Calculated properties

We ran HSE06 hybrid DFT on a neutral vacant tellurium site (VTe) (6-fold site) in BaCaZnTe₃ (Cmcm) (36-atom cell, from the pure elements) and found that its formation energy E_f is 3.29 eV.
We ran MACE-MPA-0 (machine-learned potential) on Cd₃Zn₂Se₂Te₃ (R3m) and found that its B_0 is 41 GPa.
When a boron dopant on a carbon site (BC) (site 2 of 2) in Ti₄AgC₃ (P6₃/mmc) (16.7% B) is calculated with HSE06 hybrid DFT, the near-Fermi-level density of states (DOS, window half-width ≈ 0.4 eV) is 0.385 states/eV per atom.
We ran PBEsol+DMFT on a sheet of VSnS4 (P2/c) (2 layers) and found that its largest local d moment surviving at long times in the paramagnet is 0.910 μ_B, its maximum instantaneous local moment of a d shell is 1.899 μ_B and its effective mass enhancement is 2.181.